ordered Ga0.5Al0.5Sb (No. 115), Co_Ga, an ordered alloy, with the pure elements as reservoirs / rev-vdW-DF2 with HSE06 band edges (remark: not checked against measurements) / energy of defect formation with the Fermi level at the gap centre 1.62 eV / ground-state defect charge for EF − EV = Eg/2 -1 e
alpha-MoO3 (No. 62), Cu_i, with the pure elements as reservoirs / r2SCAN+rVV10 with HSE06 band edges (remark: a lower state may be missing; not checked against measurements) / energy of defect formation with the Fermi level at the gap centre -0.68 eV / ground-state defect charge for EF − EV = Eg/2 2 e
ordered Mg0.5Zn0.5O (No. 26), Cr_Zn, an ordered alloy, with the pure elements as reservoirs / rev-vdW-DF2 with HSE06 band edges (remark: an unsure finite-size correction; not checked against measurements) / energy of defect formation with the Fermi level at the gap centre -0.70 eV / ground-state defect charge for EF − EV = Eg/2 2 e
rhombohedral Bi2Se3, Mg_i, with the pure elements as reservoirs / HSE06 (remark: a lower state may be missing; not checked against measurements) / energy of defect formation with the Fermi level at the gap centre -2.05 eV / ground-state defect charge for EF − EV = Eg/2 2 e / energy of formation for net charge +2 with the electron chemical potential at the VBM -2.89 eV
rhombohedral YOF (R-3m), Co on Y's site, with the pure elements as reservoirs / rev-vdW-DF2 with HSE06 band edges (remark: not checked against measurements) / energy of defect formation with the Fermi level at the gap centre 8.29 eV / ground-state defect charge for EF − EV = Eg/2 -1 e
sphalerite (ZnS), In_Zn, with the pure elements as reservoirs / rev-vdW-DF2 with HSE06 band edges (remark: not checked against measurements) / energy of defect formation with the Fermi level at the gap centre 0.94 eV / ground-state defect charge for EF − EV = Eg/2 1 e
ordered Mg0.25Zn0.75Se (No. 215), Ge_Mg, an ordered alloy, with the pure elements as reservoirs / rev-vdW-DF2 with HSE06 band edges (remark: not checked against measurements) / energy of defect formation with the Fermi level at the gap centre 2.91 eV / ground-state defect charge for EF − EV = Eg/2 1 e
ZnTe (F-43m), potassium incorporated on the zinc sublattice, chemical potentials referenced to the elemental phases / r2SCAN+rVV10 with HSE06 band edges (remark: not converged with the cell's size; not checked against measurements) / energy of defect formation with the Fermi level at the gap centre 0.62 eV / ground-state defect charge for EF − EV = Eg/2 -1 e
Al7BN8 (No. 8), Cd_Al, an ordered alloy, on the 4b site with 4 N neighbours at a mean 1.90 Å, with the pure elements as reservoirs / r2SCAN with HSE06 band edges (remark: not checked against measurements) / energy of defect formation with the Fermi level at the gap centre 4.81 eV / ground-state defect charge for EF − EV = Eg/2 -1 e
ordered Mg0.125Zn0.875Se (No. 216), Er_Zn, an ordered alloy, on the 4b site with 4 Se neighbours at a mean 2.47 Å, with the pure elements as reservoirs / rev-vdW-DF2 with HSE06 band edges (remark: the guest's 4f shell is frozen; not checked against measurements) / energy of defect formation with the Fermi level at the gap centre -1.58 eV / ground-state defect charge for EF − EV = Eg/2 1 e
ordered AlSb0.5As0.5 (No. 115), Si_As, an ordered alloy, with the pure elements as reservoirs / HSE06 (remark: not checked against measurements) / energy of defect formation with the Fermi level at the gap centre 1.73 eV / ground-state defect charge for EF − EV = Eg/2 -1 e / energy of formation for net charge 0 with the electron chemical potential at the VBM 2.21 eV / energy of formation for net charge -1 with the electron chemical potential at the VBM 2.40 eV
galena (PbS) (No. 225), C_S, with the pure elements as reservoirs / rev-vdW-DF2 with HSE06 band edges (remark: not checked against measurements) / energy of defect formation with the Fermi level at the gap centre 4.98 eV / ground-state defect charge for EF − EV = Eg/2 -2 e
stibnite Sb2S3 (No. 62), P_i, with the pure elements as reservoirs / rev-vdW-DF2 with HSE06 band edges (remark: a lower state may be missing; not checked against measurements) / energy of defect formation with the Fermi level at the gap centre 1.00 eV / ground-state defect charge for EF − EV = Eg/2 3 e
ordered In0.25Al0.75As (No. 215), C_Al, an ordered alloy, with the pure elements as reservoirs / r2SCAN with HSE06 band edges (remark: not checked against measurements) / energy of defect formation with the Fermi level at the gap centre 5.69 eV / ground-state defect charge for EF − EV = Eg/2 1 e
As2Se3 (No. 12), Ag_As, on the 4i site with 6 Se neighbours at a mean 2.68 Å, with the pure elements as reservoirs / HSE06 (remark: not checked against measurements) / energy of defect formation with the Fermi level at the gap centre 0.32 eV / ground-state defect charge for EF − EV = Eg/2 -2 e / energy of formation for net charge 0 with the electron chemical potential at the VBM 1.06 eV / energy of formation for net charge -1 with the electron chemical potential at the VBM 1.14 eV / energy of formation for net charge -2 with the electron chemical potential at the VBM 1.34 eV / energy of formation for net charge -4 with the electron chemical potential at the VBM 3.33 eV
ordered ZnSe0.25S0.75 (No. 215), Sc_Zn, an ordered alloy, with the pure elements as reservoirs / HSE06 (remark: a lower state may be missing; a hybrid suits this metal reservoir poorly; not checked against measurements) / energy of defect formation with the Fermi level at the gap centre -1.79 eV / ground-state defect charge for EF − EV = Eg/2 1 e / energy of formation for net charge +1 with the electron chemical potential at the VBM -3.30 eV